DFT results

[harmonic transition-state theory on rev-vdW-DF2] MoO2I2* → MoO2I* + I* on the Si-terminated Mo5Si3(110) surface (remark: this method missed its lab check on barriers; close to its periodic image, so may depend on the cell's size; it probably has a faster way to split; no saddle, as the path falls straight to the products): log10 k_f(200 °C) in s⁻¹ = 9.8, log10 k_f(300 °C) in s⁻¹ = 10.2, log10 k_f(400 °C) in s⁻¹ = 10.4, log10 of the reverse rate coefficient in s⁻¹ per surface site at 300 °C, for unit coverages of the reacting species = 3.7, log10 of the reaction probability per incident gas molecule at 300 °C = 0.0